monoclinic hafnium(IV) oxide, tellurium at the oxygen position, O site, CN = 4 (Hf), d_avg = 2.20 Å, M = 0 μB (q = +4), 1 μB (q = +3)
functional: r²SCAN
remark: it has rearranged away from the named sites; one charge is never the lowest (negative U); an unsure charge correction; such values missed their lab check
relaxation energy (charge +4, from the geometry of charge +3): 1.47 eV
Huang Rhys factor (charge +4, from the geometry of charge +3): 43
effective phonon energy (charge +4, along the +4/+3 configuration coordinate): 30 meV
relaxation energy (charge +3, from the geometry of charge +4): 1.37 eV
Huang Rhys factor (charge +3, from the geometry of charge +4): 48
effective phonon energy (charge +3, along the +4/+3 configuration coordinate): 24 meV